{"formula": "HfV4W", "sg": "F-43m", "xc": "MACE-MPA-0 (machine-learned potential)", "remark": "without LO-TO splitting", "top zone-centre optical mode [cm-1]": 271}
{"formula": "ordered GaAs0.8Sb0.2", "sg": "Imm2, No. 44", "xc": "PET-OMAD-S (machine-learned potential)", "remark": "without LO-TO splitting", "top zone-centre optical mode [cm-1]": 255}
{"formula": "CsAuCuTe2", "sg": "Cmme", "xc": "r2SCAN", "remark": "without LO-TO splitting", "top zone-centre optical mode [cm-1]": 193}
{"formula": "Ti3C2N", "sg": "P-3m1", "case": "+0.8% uniaxial strain along [1-100]", "xc": "r2SCAN", "remark": "without LO-TO splitting", "top zone-centre optical mode [cm-1]": 699}
{"formula": "SiGe4C", "sg": "P3m1, No. 156", "case": "at p = 4.5 GPa", "xc": "LDA", "remark": "without LO-TO splitting", "top zone-centre optical mode [cm-1]": 673}
{"formula": "Mg3Zn4Te7", "sg": "R3m, No. 160", "xc": "PBEsol", "remark": "without LO-TO splitting", "top zone-centre optical mode [cm-1]": 292}
{"formula": "ScAu4Al", "sg": "F-43m", "xc": "PBEsol", "remark": "without LO-TO splitting", "top zone-centre optical mode [cm-1]": 253}
{"formula": "CsMg4PAs2", "sg": "P4/mmm, No. 123", "case": "at p = 3 GPa", "xc": "HSE06", "remark": "without LO-TO splitting", "top zone-centre optical mode [cm-1]": 340}
{"formula": "Cs2LaBiS4", "sg": "P2/m", "xc": "PBEsol", "remark": "without LO-TO splitting", "top zone-centre optical mode [cm-1]": 252}
{"formula": "Pd2P", "sg": "Fm-3m, No. 225", "case": "lattice parameters set to Cu2P values", "xc": "HSE06", "remark": "without LO-TO splitting", "top zone-centre optical mode [cm-1]": 335}
{"formula": "HfRh2Ga", "sg": "I4/mmm, No. 139", "xc": "HSE06", "remark": "without LO-TO splitting", "top zone-centre optical mode [cm-1]": 200}
{"formula": "BaCF", "sg": "C2/m, No. 12", "xc": "BEEF-vdW", "remark": "without LO-TO splitting", "top zone-centre optical mode [cm-1]": 1857}
{"formula": "Eu2FeH6", "sg": "Fm-3m, No. 225", "xc": "MACE-MPA-0 (machine-learned potential)", "remark": "without LO-TO splitting", "top zone-centre optical mode [cm-1]": 1614}
{"formula": "In4NAs3", "sg": "Amm2, No. 38", "case": "(001) in-plane biaxial strain of -2.25%", "xc": "r2SCAN", "remark": "without LO-TO splitting", "top zone-centre optical mode [cm-1]": 442}
{"formula": "Ba2AgSb", "sg": "Fm-3m", "xc": "PBEsol", "remark": "without LO-TO splitting", "top zone-centre optical mode [cm-1]": 97}
{"formula": "InAl2NAs2", "sg": "Imm2, No. 44", "case": "(100) in-plane biaxial strain of -0.75%", "xc": "HSE06", "remark": "without LO-TO splitting", "top zone-centre optical mode [cm-1]": 737}